Computed values

PbCdSe₂ (space group I4̄2d)
functional: PET-MAD-S 1.6 (machine-learned potential)
volume per atom: 33.9 Å3/atom

K₂Cu₃Br₅ (space group C2/m)
functional: DFT-r2SCAN
mean radius of the first coordination shell around the copper site: 2.613 Å

HfMoNiGa₅ (space group Pmm2)
functional: SevenNet-l3i5 (machine-learned potential)
compression modulus: 133 GPa

Y₃La₃Ta₂O₁₄ (space group C2)
functional: DFT-r2SCAN
mean radius of the first coordination shell around the lanthanum site: 2.466 Å

In₂GaPBi₂ (space group I4̄m2)
functional: DFT-r2SCAN
near-Fermi-level density of states (DOS, window half-width ≈ 0.2 eV): 0.041 states/eV per atom
modulus of rigidity (Hill average): 23.33 GPa
Young's modulus (Voigt–Reuss–Hill average): 59.99 GPa
C11: 83.06 GPa
C12: 21.07 GPa
C13: 35.73 GPa

Hf₂TiSSe₅ (space group P3m1), +1.5% biaxial strain parallel to (0001)
functional: HSE06+D3
calculated band gap Eg: 0.76 eV

PtNi₂In₄ (space group R3̄m)
functional: SevenNet-l3i5 (machine-learned potential)
min. optical phonon freq. at Γ (imag. as negative): 61.83 cm^-1

Ga₅InN₆ (space group Pmm2)
functional: PET-OMat-S (machine-learned potential)
compression modulus: 155 GPa